amorphous InGaZnO4 surface model (OH coverage = 6.9 nm⁻²), band of the bend of OH bonded to two Zn (the lower in wavenumber of 2 such; one mode per cell) at the reacting site after the step O-H* + O-AlCl2* → (O)2AlCl* + HCl (earlier: AlCl3 monomer binds at O-H and loses Cl as HCl), 1.2 nm² cell
functional: r2SCAN+rVV10
remark: such values missed their lab check in r2SCAN+rVV10; one small patch, and a learned potential made the glass; other bonds also changed, which the equation doesn't show; the product may have lower forms
harmonic frequency ω: 741 1/cm
harmonic wavenumber with deuterium substituted for hydrogen: 569 1/cm

reaction Ti(CH3)Cl3* → Ti(CH3)Cl2* + Cl* on Al-terminated γ-TiAl(110) precovered with 8.8 Cl per nm², 1.37 nm² cell
functional: harmonic transition-state theory on r2SCAN+rVV10//rev-vdW-DF2
remark: the same calculation in rev-vdW-DF2 missed its lab check on clean surfaces' barriers; the surface itself rearranges; counts from the reactant's rearranged layer; the top may be too high, as its layer is in a higher form than the reactant's; the search may have missed a lower arrangement of the layer; may include a further rebuilding of the surface; the layer is metastable; only an estimate, as no saddle converged; the slab's lower magnetic state isn't used; may be too fast, as any rise to the separated fragments isn't counted
log10 of the reactive sticking probability at 300 °C, assuming no blocking by the layer: -26.4

a-La2O3/a-SiO2 interface with a nearby oxygen vacancy, 6.0 Å into the amorphous SiO2 from interface 1
functional: TASK
remark: one site in one model; one charge is only metastable; the same calculation in HSE06 missed its lab check
(+2/+1) charge transition level above the a-La2O3 VBM: -0.10 eV
(+2/0) charge transition level above the a-La2O3 VBM: -0.20 eV
(+1/0) charge transition level above the a-La2O3 VBM: -0.31 eV
(0/-1) charge transition level above the a-La2O3 VBM: 6.00 eV
(0/-2) charge transition level above the a-La2O3 VBM: 5.04 eV

RuSi in Pm-3m, Fe migration by the vacancy mechanism, on Si's site, paired with a vacancy of Si
functional: PBEsol on r2SCAN geometries
remark: the same calculation in r2SCAN missed its lab check
diffusion activation energy at constant vacancy concentration: 3.18 eV

gaseous Zr(NMe2)(OH)3, name: (dimethylamido)trihydroxozirconium
functional: binary-encounter-Bethe (BEB) theory on G0W0 levels//ωB97X-D3(BJ)
remark: not checked against measurements
electron-impact total ionization cross section (TICS) at 70 eV: 19.8 Å²
electron-impact total ionization cross section (TICS) at 100 eV: 19.6 Å²
electron-impact total ionization cross section (TICS) at 200 eV: 16.0 Å²
electron-impact total ionization cross section (TICS) at 500 eV: 9.65 Å²
electron-impact total ionization cross section (TICS) at 1000 eV: 5.91 Å²

hexagonal gallium nitride, lithium–scandium defect pair (Li_Ga–Sc_Ga), charge -1, spin 1/2, about C1 symmetry, nucleus: Sc with 4 N at 1.99 to 2.11 Å, part of the defect, 4.65 Å from the atom with the most spin
functional: PBEsol on HSE06 geometries
remark: not checked against measurements; the sign means little, as η is near 1
e²qQ/h of ⁴⁵Sc: 13.2 MHz

(101) surface of α-cristobalite SiO2 with 4.9 Q³ silanols/nm², gain peak (mostly the O-H stretch of OH bonded to Si) in the infrared difference spectrum (after less before, reacting groups only, field normal to the surface, 20 cm-1 line width) of the step Y-O-H* + HfCl4 → Y-O-HfCl3* + HCl (earlier: YCp3 binds at O-H and loses Cp as CpH, then H2O replaces the grafted group's Cp with OH, releasing CpH (twice)), 1.6 nm² cell
functional: r2SCAN+rVV10
remark: not checked against measurements; one OH had gained or lost an atom beforehand, which the equation doesn't show; noisy force constants; the product may have lower forms
IR intensity gain per cell, expressed as a single line of equal peak height: 38 km/mol

non-crystalline In-Zn oxide of metal composition In:Zn = 5:1, H atom (neighbours In at 1.78 Å (which has 5 O), In at 2.27 Å (5 O); nearest O at 2.46 and 2.52 Å) at interstitial H (charge -1; as H on metal; nearest metals In at 1.8 Å, In at 2.3 Å, In at 2.5 Å, In at 3.1 Å and In at 3.1 Å)
functional: r2SCAN meta-GGA
remark: such values missed their lab check, which had only other elements; a learned potential made the glass; usually not the lowest form at this charge; includes a lasting rearrangement of the glass
²H QCC (C_Q): 0.052 MHz
electric field gradient asymmetry parameter: 0.31

zinc-blende indium arsenide in F-43m, no. 216, gold-for-indium substitution (Au_In), neutral, 2 unpaired electrons, 1e20 defects/cm³, 300 K, relaxation-time approximation
functional: r2SCAN + T-matrix and Boltzmann transport
remark: this method missed its lab check; leaves out scattering by the defect's spin or reorientation; the host's gap nearly or wholly closes in this functional; sensitive to a small gap between the defect's levels
frequency below which phonons contribute 50% of κL: 0.98 THz
phonon mean free path ℓ at which the normalised accumulated κ is 50%: 110 nm

monoclinic zirconia in P21/c, no. 14, beryllium-for-zirconium substitution (Be_Zr), net spin 0 μB at charge 0 and 1 μB at charge -1, in a metastable form at charge -1
functional: HSE06 hybrid DFT
remark: it has rearranged away from the named sites; the same atoms are lower as another defect; one charge is never the lowest (negative U); one vibration describes it poorly; the host also self-traps holes; such barriers missed their lab check, and real ones can be far lower
classical activation energy for hole capture at charge -1, from the CC diagram: 0.67 eV

bare Ru(0001), band of the skeletal bend at N bonded to two C and two Ru (mixed with the rock of CH3 bonded to N; symmetric Ru-N stretch of N bonded to two C and two Ru; the highest in wavenumber of 3 such; one mode per cell) at the reacting site before the step NMe2* → NMe* + CH3* (earlier: NMe2 is adsorbed alone), 1.0 nm² cell
functional: r2SCAN+rVV10
remark: not checked against measurements
per-cell infrared absorption intensity for light polarized normal to the surface: 0.1 km/mol

Ti(CH3)Cl3* + Al* → Ti(CH3)Cl2* + AlCl* on Al-terminated Al3Ti(110)
functional: rev-vdW-DF2
length of the breaking Ti-Cl bond in the transition state: 3.00 Å
Cl-Al bond length in the transition state (forming bond): 2.51 Å
ν‡ (magnitude of the imaginary frequency, fixed slab): 92 1/cm
q_Bader(ads) at the TS: -1.59 e
zero-point energy contribution to the forward activation barrier: -0.02 eV

beta-silicon nitride in P63/m, no. 176, yttrium-for-silicon substitution (Y_Si)
functional: HSE06 hybrid DFT
remark: the carriers may be the host's own; a charge may not be stable; the host's gap may be too narrow; not checked against measurements
(-/3-) CTL above the VBM: 5.63 eV
(-/3-) CTL below the CBM: 0.14 eV

C adatom on Si-terminated TaSi2(10-12) at an Si precoverage of 15.7 nm⁻², 1.53 nm² cell
functional: rev-vdW-DF2
remark: the surface itself rearranges; the layer rearranges into a lower form than its reference; an adsorbed state may be short-lived; the layer has a lower arrangement that the search missed; the layer is metastable
net QTAIM charge on the adsorbate: -2.37 e
change in surface work function after adsorption: 0.07 eV
highest-frequency harmonic mode of the adsorbate: 747 1/cm

[Zn(NH2OH)3(H2O)3]2+ in water, octahedral, singlet, ligand bound by 1 O on N and 2 amine N, protonated at O on N ×2 and amine N; ligand, in any protonation state: hydroxylamine
functional: ωB97M-V/SMD//B3LYP-D4 with no outer waters
Wiberg bond order from Zn to the ligand's O on N: 0.14
Zn–ligand Wiberg bond order (amine N donor): 0.15
Zn–Ow Wiberg bond index (min): 0.08
Zn–H₂O Wiberg bond order (highest value): 0.09

(Sr, Nb)-codoped t-ZrO2 (P42/nmc) with dopants on 3.12% and 6.25% of cation sites, respectively, stress-free, one quasi-random Zr29Nb2SrO64 cell
functional: HSE06 hybrid DFT
remark: not checked against measurements; the tetragonal cell is distorted, and is tetragonal only on average
computed band gap (counting any defect levels): 4.98 eV